the unimolecular decomposition of the free RuO2Br2 cation to Br + RuO2Br⁺ was studied in ωB97M-V//ωB97X-D3(BJ) (remark: not checked against measurements; a ground state's spin is unsure), where its E_diss at 0 K equals 2.04 eV.

Within RPBE ΔSCF on r2SCAN+rVV10 geometries, a surface Ru atom (bonded to H, 6 Al and 4 Ru, and to C of the adsorbate; 0.1 Å above the adsorbate-free surface's top heavy atom; one of 2 alike) beside reacted GaMe3 (split into CH3Ga (on Ru), CH3 (on Ru) and CH3 (on Al and Ru)) on pristine RuAl(110) (1.00 nm⁻² coverage) (remark: its lab check passed, but had no case like this; its calibration, in a metal, may not carry over; other products may be lower) is found to have a binding energy of the Ru 3d5/2 photoemission line (zero at the Fermi level, calibrated using one measured line) of 278.80 eV.

Within r²SCAN, an O atom (bonded to 2 Ga and 1 Zn; to 2 Ga and 2 Zn without the defect; 3.00 Å from the defect) at an O vacancy holding one H (charge -1; as H on metal; the missing O was bonded to 1 Ga and 3 Zn; nearest metals Zn at 1.5 Å, Zn at 1.6 Å, Zn at 1.8 Å, Zn at 2.0 Å and Zn at 3.3 Å) in gallium zinc oxide (amorphous, 1 Ga per 2 Zn) (remark: such values missed their lab check; a learned potential made the glass; metals trap two of the electrons, and in HSE06 such forms are almost never as stable as charge +1) is found to have a ¹⁷O NMR quadrupolar coupling parameter C_Q of 4.73 MHz and an asymmetry parameter of the nuclear quadrupole interaction of 0.40.

As on the N site (As_{N}) in YAl3N4 (No. 8) (ordered alloy, Wyckoff position 2a, coordinated by 4 Al at an average distance of 2.02 Å) was studied in r²SCAN, where its minimum As–Al interatomic distance in charge state 0 equals 2.40 Å and its displacement of As from the lattice site in charge state 0 equals 0.16 Å.

Within rev-vdW-DF2, an AcBbA BcCaB-stacked α-In2Se3 bilayer with the fourfold-coordinated sides facing inward (P⊥ = 4 GPa, sites bottom → top, anions uppercase) (remark: not checked against measurements; a layer's own planes slip at some shifts, so it may keep its form only by symmetry) is found to have a ΔV (top vacuum − bottom vacuum) of -17.1 mV, a wavenumber of the rigid-layer shear mode of 21.9 cm^-1, an interlayer breathing mode frequency in the rigid-layer approximation of 37.8 cm^-1 and an average electrostatic potential at the top-layer atoms relative to the bottom-layer atoms of -15.2 mV.

An ordered substitutional alloy with Ge occupying 1/16 of the Si sites in Si (No. 227) (neutral Si15Ge supercell, space group F-43m, uniaxial tension along [111], all other stress components relaxed) was studied in GGA-PBEsol (remark: not checked against measurements; earlier instabilities weren't tested), where its ideal tensile strength σ_ideal at the first Cauchy stress maximum equals 19.8 GPa, its engineering strain corresponding to the ideal tensile strength equals 17.5 % and its change in ideal tensile strength relative to the pure host equals -2.0 %.

polar orthorhombic (Pca21) ZrO2 with Gd on 6.25% of the cation sites and F on 3.12% of the anion sites (stress-free cell, one SQS of composition Zr30Gd2O62F2, uniform +P to -P reversal, polar ↔ spacer layers) was studied in HSE06 on r2SCAN+rVV10 geometries (remark: not checked against measurements), where its switching barrier Eb equals 47.3 meV per formula unit.

conversion of the ring species cyclo[CH(SiI)CHCHCHCH]* to cyclo[CH(Si)CHCHCHCH]* with release of I* onto Co/Si-terminated CoSi(100) was studied in rev-vdW-DF2, where its transition-state I–Si bond length for the bond being broken equals 4.62 Å, its magnitude of the TS imaginary frequency with the slab atoms held fixed equals 31 cm^-1, its net Bader charge on the adsorbate in the activated complex equals -0.31 e and its E_ZPE(TS) − E_ZPE(IS) equals -0.02 eV.

Within rev-vdW-DF2//r2SCAN+rVV10, 1,3-dimethylimidazol-2-ylidene adsorbed on clean copper (111) surface (surface cell area 0.88 nm²) (remark: this method missed its lab check on desorption) is found to have an energy change on adsorption of the intact molecule (negative if bound) of -1.48 eV.

Within r2SCAN+rVV10, vanadium on the Cd site in sphalerite-type CdTe is found to have a QTAIM charge of the V atom with the defect in the +1 charge state of 1.23 e and a QTAIM charge of the V atom with the defect in the 0 charge state of 1.11 e.

the POF3 adsorbate on Mo(110) was studied in rev-vdW-DF2, where its ZPE change on adsorption equals -0.05 eV, its adsorbate net charge from Bader charge analysis equals -1.30 e, its ΔWF on adsorption, 1.12 nm² per adsorbate equals 0.32 eV and its ω_max of the adsorbate (harmonic) equals 842 cm^-1.

Within PBE0-D3(BJ), the gas-phase reaction V(O)Et3 → V(O)Et2 + Et is found to have an interatomic distance from vanadium to the carbon atom of the leaving ligand in the reactant of 2.013 Å, a total Wiberg-Mayer bond index to the leaving ligand of 0.84, a relaxed force constant of the bond that breaks of 208 N/m, a Bader charge of the leaving ligand in the reactant of -0.36 e and a vertical electronic dissociation energy (unrelaxed fragments) of 264 kJ mol⁻¹.